1. TaIr (Cmcm): PBEsol ΔE_f -0.56 eV atom⁻¹
2. LaPdP (#187): rev-vdW-DF2 ΔE_f -1.33 eV atom⁻¹
3. Ti2RuSi2 (#127): MS-B86bl ΔE_f -0.78 eV atom⁻¹
4. Sc2Co3Ga (#166): r2SCAN ΔE_f -0.30 eV atom⁻¹
5. TiMoCN (#25): PBEsol ΔE_f -0.65 eV atom⁻¹
6. CaLaPb6 (#225): PBEsol ΔE_f -0.43 eV atom⁻¹
7. MgRuGa (#47): SCAN ΔE_f -0.30 eV atom⁻¹
8. LiScTe2 (#164): MACE-MPA-0 (machine-learned potential) ΔE_f -1.22 eV atom⁻¹
9. Zn3NCl2I (Pm): PBEsol+D3(BJ) ΔE_f -0.76 eV atom⁻¹
10. AgSO4 (P-1): revTPSS (remark: doubtful: it includes the strain energy of another functional's geometry) ΔE_f -0.83 eV atom⁻¹
11. MoSnPtS6 (#8): rVV10 ΔE_f -0.48 eV atom⁻¹
12. Pd2Zn3 (#164): r2SCAN+D3(BJ) ΔE_f -0.36 eV atom⁻¹
13. Ta5Fe (#65): HSE06 ΔE_f 0.18 eV atom⁻¹
14. Ba2Pb2P2O (#139): MACE-MPA-0 (machine-learned potential) ΔE_f -0.85 eV atom⁻¹
15. KTaN2 (I-42d): LAK ΔE_f -1.21 eV atom⁻¹
16. ScCu2AlO4 (P-3m1): r2SCAN ΔE_f -2.37 eV atom⁻¹